Calculated properties

When NaTaOCl4 in C2 is calculated with DFT-HSE06, the calculated band gap is 4.04 eV.
When Al₅Ga₂Ge₃Sb₆ in Imm2, no. 44 is calculated with PBEsol, quasi-harmonic to first order, the direction-averaged linear CTE at 300 K from PBEsol is 5.0 ppm/°C, the DFT-PBEsol average linear TEC in the range 300–1000 K is 5.7 ppm/°C, the GGA-PBEsol mean Grüneisen coefficient at 300 K is 0.57 and the α_V B_T (300 K, PBEsol) is 0.80 MPa/K.